First-principles data

Within DFT (r2SCAN), Ta (Im-3m) (in uniaxial strain normal to (100), lateral lattice held) (remark: past the first instability in r2SCAN) is found to have a d(Ta–Ta) (most elongated Ta–Ta bond, tensile strain ε = 39%) of 4.591 Å, a d(Ta–Ta) (most elongated Ta–Ta bond, tensile strain ε = 42%) of 4.690 Å, a d(Ta–Ta) (most elongated Ta–Ta bond, tensile strain ε = 45%) of 4.789 Å, a d(Ta–Ta) (most elongated Ta–Ta bond, tensile strain ε = 48%) of 4.888 Å, a d(Ta–Ta) (most elongated Ta–Ta bond, tensile strain ε = 51%) of 4.987 Å and a d(Ta–Ta) (most elongated Ta–Ta bond, tensile strain ε = 54%) of 5.086 Å.